Formula & Symmetry & System & Method & Remark & Result \\
\hline
ScF₃(100) surface at its five-coordinated site & - & reaction Sc* + 3 F* + PEt3(g) → Sc vacancy + ScF3(PEt3)(g) at a top Sc atom (originally bonded to 5 F), surface unit cell of 1.62 nm² & ωB97M-V//r2SCAN+rVV10 & not checked against measurements; includes a rearrangement of the surface; the vacancy's form may be peculiar to r2SCAN+rVV10 & ΔE_rxn per atom removed (overall reaction) 4.04 eV \\
α-aluminium oxide & - & copper-nitrogen pair (Cuᵢ–N_{O}), charge +1, spin 1/2, about C1 symmetry, nucleus: Cu with 1 N at 1.90 Å, 5 O at 1.96 to 2.05 Å and 2 Al at 2.22 to 2.25 Å, part of the defect and with the most spin & PBEsol on HSE06 geometries & - & Voronoi atomic spin population ρ 0.500 electrons \\
hafnium zirconate & No. 2 & interstitial silver atom (Agᵢ), ordered alloy & DFT-r2SCAN & this charge state isn't settled & nearest-neighbour distance dNN of Ag (neighbour: O), charge -2 2.17 Å \\
In-Ga-Zn oxide (amorphous, 2:3:1 metal atomic ratio) & - & O atom (bonded to 2 In and 1 Ga; 1.80 Å from the defect) at interstitial H (charge +1; as a hydroxyl; nearest metals Ga at 2.5 Å, In at 2.7 Å, In at 2.9 Å, Zn at 3.1 Å and Ga at 3.1 Å) & LAK on r2SCAN geometries & such values missed their lab check; a learned potential made the glass; the sign means little, as η is near 1 & NQCC C_Q for ¹⁷O -3.71 MHz \\
low-cristobalite SiO₂(101) (single-silanol coverage: 4.9 nm⁻²) & - & band of the O-H stretch of weakly hydrogen-bonded OH bonded to Si (the higher in wavenumber of 2 such; 2 modes per cell) at the reacting site before the step O-H* + RuCp2 → O-Ru(C5H5)* + CpH, 1.6 nm² supercell & DFT-PBEsol & - & average interatomic distance in the bonds that stretch 0.979 Å \\
TaC & Fm-3m & Re migration by the interstitial mechanism & optB86b-vdW on r2SCAN geometries & not checked against measurements & 3D migration barrier 0.95 eV; highest saddle-point energy along the Re diffusion path relative to bulk Re 11.46 eV \\
(2×1)-reconstructed germanium (100) surface with one chlorine atom bonded to each dimer atom & - & one impact of a neutral 50 eV Ar atom, normally incident, offset 0.1 Å from the centre of the widest interatomic gap at the top, straight-line path 0.09 Å from one Ge 2.6 Å below the top and 1.91 Å from a second Ge 4.0 Å below the top, Ts = 0 K, depth positive into the host from its highest atom, negative above & r2SCAN molecular dynamics & one trajectory, not a mean & distance from the projectile to the nearest atom at 26.1 fs 2.78 Å; distance from the projectile to the nearest atom at 30.3 fs 2.40 Å; distance from the projectile to the nearest atom at 41.2 fs 1.34 Å; distance from the projectile to the nearest atom at 88.9 fs 3.18 Å; distance from the projectile to the nearest atom at 131 fs 2.93 Å; distance from the projectile to the nearest atom at 174.7 fs 3.89 Å \\
amorphous In-Ga mixed oxide with a molar In-to-Ga ratio of 2:1 & - & O atom (neighbours In at 2.07 Å (which has 7 O), In at 2.20 Å (6 O), In at 2.22 Å (6 O), In at 2.44 Å (6 O)), no defects, quench #8, broadening = 1 eV, energy calibrated to expt. ZnO peak & LAK with a full core hole on r2SCAN geometries & not checked against measurements; a learned potential made the glass & absolute height of the 1st of 3 peaks in the oxygen K-edge absorption spectrum 0.87 Mb; oxygen K-edge photoabsorption cross section at peak 2 of 3 0.72 Mb; oxygen K-edge X-ray absorption cross section at peak 3 of 3 0.77 Mb \\